Calculated properties

Compound & Space group & Theory & Result \\
\hline
SrNiCmO$_4$ & I4mm, tetragonal & HSE06 hybrid DFT & largest absolute local magnetic moment on Cm (within atomic spheres) 6.41 μ_B; magnitude of the largest Ni magnetic moment within atomic spheres 1.16 μ_B \\
C$_{12}$H$_{10}$CuN$_4$O$_4$ & P2$_1$/c, monoclinic & HSE06 hybrid DFT & magnitude of the largest Cu magnetic moment within atomic spheres 0.73 μ_B \\
Ni$_3$Cs$_2$F$_8$ & C2/m, monoclinic & HSE06 hybrid DFT & magnitude of the largest Ni magnetic moment within atomic spheres 1.76 μ_B \\
PaNi$_3$O$_6$ & R3, rhombohedral & HSE06 hybrid DFT & magnitude of the largest Ni magnetic moment within atomic spheres 1.71 μ_B \\
ZrAgNa$_2$F$_8$ & Cmmm, orthorhombic & HSE06 hybrid DFT & magnitude of the largest Ag magnetic moment within atomic spheres 0.58 μ_B; magnitude of the largest F magnetic moment within atomic spheres 0.12 μ_B \\
U$_2$Rb$_3$Ge$_2$O$_{11}$ & P2$_1$/c, monoclinic & HSE06 hybrid DFT & magnitude of the largest U magnetic moment within atomic spheres 0.84 μ_B \\
WNb$_3$Se$_8$ & Cm, monoclinic & HSE06 hybrid DFT & magnitude of the largest Nb magnetic moment within atomic spheres 0.56 μ_B; magnitude of the largest W magnetic moment within atomic spheres 0.24 μ_B \\
CoAg$_3$Cl$_2$F$_6$ & P-1, triclinic & HSE06 hybrid DFT & magnitude of the largest Co magnetic moment within atomic spheres 3.11 μ_B; magnitude of the largest Ag magnetic moment within atomic spheres 0.49 μ_B; magnitude of the largest F magnetic moment within atomic spheres 0.16 μ_B \\
MnHgAg$_2$Cl$_6$ & R3, rhombohedral & HSE06 hybrid DFT & magnitude of the largest Mn magnetic moment within atomic spheres 4.45 μ_B \\
FeCdF$_5$ & C2/c, monoclinic & HSE06 hybrid DFT & magnitude of the largest Fe magnetic moment within atomic spheres 4.09 μ_B \\
MnCaBa$_2$O$_6$ & C2/c, monoclinic & HSE06 hybrid DFT & magnitude of the largest Mn magnetic moment within atomic spheres 2.46 μ_B; magnitude of the largest O magnetic moment within atomic spheres 0.47 μ_B \\
RuMnLi$_3$O$_6$ & C2, monoclinic & HSE06 hybrid DFT & magnitude of the largest Mn magnetic moment within atomic spheres 2.65 μ_B; magnitude of the largest Ru magnetic moment within atomic spheres 1.65 μ_B; magnitude of the largest O magnetic moment within atomic spheres 0.14 μ_B \\
Ce$_3$Cs$_2$S$_6$ & C2/m, monoclinic & HSE06 hybrid DFT & magnitude of the largest Ce magnetic moment within atomic spheres 0.98 μ_B \\
calcium ruthenium trioxide & P6$_3$22, hexagonal & HSE06 hybrid DFT & magnitude of the largest Ru magnetic moment within atomic spheres 0.98 μ_B \\
FeCs$_2$Br$_4$ & P-1, triclinic & HSE06 hybrid DFT & magnitude of the largest Fe magnetic moment within atomic spheres 3.53 μ_B \\
VNaRb$_2$F$_6$ & R-3m, rhombohedral & HSE06 hybrid DFT & magnitude of the largest V magnetic moment within atomic spheres 1.55 μ_B \\